First-principles data

At the PBEsol level, Sb on Ru's site at the prismatic ⟨a⟩ edge dislocation in Ru (P63/mmc) (Burgers vector 1/3⟨11-20⟩, line along [0001], glide plane (1-100), one defect per 8.5 Å of line) shows a dNN(Sb) at the dislocation core of 2.63 Å, a Loewdin partial charge of the antimony atom at the dislocation core of 0.03 e, a distance from the dislocation core center to the most stable site of 1.7 Å and an excess Voronoi cell volume at its preferred segregation site in the solute-free core of 21.2 %.
At the r2SCAN level, Sb replacing Ge at the 90° Lomer dislocation in cubic Ge (Fd-3m, cubic) (Burgers vector 1/2⟨110⟩, line along ⟨110⟩, glide plane (001), core structure: 5/7 ring, one defect per 16.1 Å of line) (remark: the crystal between the cell's cores is strongly sheared) shows a Sb nearest-neighbour distance at the dislocation core (q = +1) of 2.71 Å, a Löwdin Q(Sb), core site, charge state +1 of 0.28 e, a core-centre distance of the minimum-energy site, charge +1 of 2.8 Å and an excess Voronoi volume of its most stable site in the clean dislocation core, for charge state +1 of 22.3 %.
At the r2SCAN level, an Sb atom inserted into amorphous Al2O3 (charge +2 e, most stable site in each amorphous cell, cell-averaged) (remark: this method missed its lab check; a learned potential made the glass) shows a nearest-neighbour distance from Sb of 2.03 Å.
According to r2SCAN, antimony on a zirconium site at an I2-type (0001) stacking fault in hexagonal Zr (P63/mmc, hexagonal) has a shortest interatomic distance from Sb at the site adjacent to the fault plane (closest site) of 3.148 Å, a dNN(Sb) far from the fault of 3.155 Å and a relaxation volume at a bulk-like site far from the fault plane of -4.8 Å3.
According to r2SCAN, an extra Sb atom in organosilicate glass (SiCOH) with CH2 as a quarter of its bridges (charge -1 e, most stable site in each amorphous cell, cell-averaged) (remark: this method missed its lab check; the glass is a bond-switching model) has a nearest-neighbour distance from Sb of 1.88 Å.
At the PBEsol level, antimony replacing molybdenum at the pure screw (1/2)⟨111⟩ dislocation in cubic Mo (Im-3m, cubic) (Burgers vector b = 1/2⟨111⟩, ξ = ⟨111⟩, linear defect density of 1 per 8.1 Å) shows a dNN(Sb) at the dislocation core of 2.7 Å, a Loewdin partial charge of the antimony atom at the dislocation core of 0.01 e, a distance from the dislocation core center to the most stable site of 1.6 Å and an excess Voronoi cell volume at its preferred segregation site in the solute-free core of 3.3 %.
At the r2SCAN level, substitutional Sb on the Si site at the 90° Shockley partial dislocation in cubic Si (Fd-3m, cubic) (Burgers vector 1/6⟨112⟩, line along ⟨110⟩, glide plane (111), core structure: glide set, with the double-period reconstruction, one defect per 15.4 Å of line) shows a nearest-neighbor distance of Sb in bulk, q = +1 of 2.56 Å and a Löwdin charge of Sb in the bulk, charge state +1 of 0.34 e.
According to r2SCAN, an interstitial Sb in porous organosilicate glass (SiCOH) (methyl:Si ratio 2:3) (charge 0 e, most stable site in each amorphous cell, cell-averaged) (remark: this method missed its lab check; the glass is a bond-switching model) has a nearest-neighbour distance from Sb of 2.02 Å.